First-principles data

GGA-PBE gives sulvanite-type copper tantalum sulfide a static εr of 6.2.
r²SCAN gives Ag substituting for Hg in Hg2ZnTe3 (C2) (1 in 8) a substitution energy E_sub of 0.59 eV.